With r2SCAN+rVV10, we obtain for HCl on the fully Si–H terminated Si(110) surface (molecular adsorbate, areal density 0.80 nm⁻²) a nearest nonbonded approach of adsorbate H to surface H of 1.86 angstrom and a largest change in Cl-H bond length on adsorption of 0.009 angstrom. With r2SCAN+rVV10, we obtain for Hf(NEtMe)4 adsorbed on α-cristobalite SiO2(101) with 4.9 Si-CH3 per nm² (coverage 0.61 per nm², intact) a nearest nonbonded approach of adsorbate H to surface H of 2.14 angstrom. With r2SCAN+rVV10, we obtain for Ti(OtBu)4 adsorbed on hydroxylated α-Al2O3(0001), with 15.3 bridging OH per nm² (molecular adsorbate, areal density 0.73 nm⁻²) a nearest nonbonded approach of adsorbate H to surface H of 2.07 angstrom. With r2SCAN+rVV10, we obtain for pyrrole adsorbed on Si0.5Ge0.5(100)-(2×1), with one H on each dimer atom (molecular adsorbate, areal density 0.82 nm⁻²) (remark: one random arrangement of the alloy) a nearest nonbonded approach of adsorbate H to surface H of 1.94 angstrom. With r2SCAN+rVV10, we obtain for (2,4-dimethylpentadienyl)(ethylcyclopentadienyl)ruthenium adsorbed on diamond(100)-(2×1), with one H on each dimer atom (molecular adsorbate, areal density 0.99 nm⁻²) a nearest nonbonded approach of adsorbate H to surface H of 2.03 angstrom, a largest change in Ru-C bond length on adsorption of 0.071 angstrom and a maximum change in C–C bond length upon adsorption of -0.012 angstrom. Calculations on SiMe2Cl2 adsorbed on TiN(111), with a full layer of NH in the places of the next N (molecular adsorbate, areal density 1.08 nm⁻²) with r2SCAN+rVV10 (remark: an idealized termination) yield a nearest nonbonded approach of adsorbate H to surface H of 2.10 angstrom and a largest change in Si-Cl bond length on adsorption of 0.013 angstrom.